DFT results

formula, symmetry, case, theory, remark, result
nickel monosilicide, Pnma, Mn replacing Ni (MnNi), RPBE, not checked against measurements, "formation energy relative to that of Mn's most stable site (extreme Ni-rich limit, where a native defect costs no energy) 0.46 eV; formation energy relative to that of Mn's most stable site (extreme Si-rich limit, where a native defect costs no energy) 0.00 eV; formation energy relative to that of Mn's most stable site (chemical potentials midway between their two extremes) 0.00 eV"
cobalt disilicide, Fm3̄m, Mn replacing Co (MnCo), DFT-r2SCAN, not checked against measurements, "formation energy relative to that of Mn's most stable site (extreme Co-rich limit, where a native defect costs no energy) 1.44 eV; formation energy relative to that of Mn's most stable site (extreme Si-rich limit, where a native defect costs no energy) 0.50 eV; formation energy relative to that of Mn's most stable site (chemical potentials midway between their two extremes) 0.97 eV"